Compound	Symmetry	Method	Total magnetic moment per atom [μB per atom]
B1 F7 Sn2	No. 156	r2SCAN	0.00